Simulation summary

[DFT-LDA] Pt2Ag (#164): density of states within about 0.2 eV of the Fermi energy = 1.042 states/eV per atom, Fermi velocity averaged over the Fermi surface = 4.413 10⁵ m/s
[DFT (PBEsol)] Sr2Mg6Zn3 (#189), (10-10) face, film thickness 7.4 Å: density of states within about 0.2 eV of the Fermi energy = 0.817 states/eV per atom
[optB88-vdW] Ta3NbC (#12): density of states within about 0.2 eV of the Fermi energy = 0.623 states/eV per atom
[r2SCAN+D3(BJ)] Zr3NbAl2C2 (#156), (11-20) face, film thickness 6.5 Å: density of states within about 0.2 eV of the Fermi energy = 0.556 states/eV per atom
[r2SCAN meta-GGA] BaFeCoP2 (I-4m2), (100) surface, 3.7 Å film: density of states within about 0.2 eV of the Fermi energy = 0.379 states/eV per atom, spin polarisation near the Fermi level = 10.57 %, maximum site-projected spin moment = 2.671 Bohr magnetons
[optB88-vdW] Sc3Rh2PdGa3 (#189), (10-10) face, film thickness 6.2 Å (remark: doubtful): density of states within about 0.2 eV of the Fermi energy = 0.696 states/eV per atom
[r2SCAN meta-GGA] La2Pd6In (#164), (10-11) face, film thickness 11.6 Å: density of states within about 0.2 eV of the Fermi energy = 0.307 states/eV per atom
[rMS-RPBEl] HfNbSn (#139): density of states within about 0.2 eV of the Fermi energy = 0.492 states/eV per atom
[r2SCAN meta-GGA] BaIrAs2, (001) slab, thickness ≈ 11 Å, indices referred to the ordered cell: density of states within about 0.2 eV of the Fermi energy = 0.550 states/eV per atom
[DFT (PBEsol)] LaPd4Sn6, (001) slab, thickness ≈ 10 Å, indices referred to the ordered cell (remark: doubtful): density of states within about 0.2 eV of the Fermi energy = 0.404 states/eV per atom
[r2SCAN+rVV10] PdNi3GeSi (P3m1), (11-20) surface, 5.9 Å film: density of states within about 0.2 eV of the Fermi energy = 0.650 states/eV per atom
[HISS] Sc2Au4ZnGa (#166), (11-20) face, film thickness 11.5 Å: density of states within about 0.2 eV of the Fermi energy = 0.383 states/eV per atom
[r2SCAN meta-GGA] Hf2S (dihafnium sulfide) (#164), (11-20) face, film thickness 5.1 Å: density of states within about 0.2 eV of the Fermi energy = 0.937 states/eV per atom
[TASK] TiPdIn (#194): density of states within about 0.2 eV of the Fermi energy = 0.649 states/eV per atom
[DFT (PBEsol)] Sc2MnFeCGe2 (#8), (010) face, film thickness 3.7 Å: density of states within about 0.2 eV of the Fermi energy = 0.698 states/eV per atom, spin polarisation near the Fermi level = -5.42 %, maximum site-projected spin moment = 1.554 Bohr magnetons
[DFT-LDA] V2Pt (#69): density of states within about 0.2 eV of the Fermi energy = 1.207 states/eV per atom, Fermi velocity averaged over the Fermi surface = 2.869 10⁵ m/s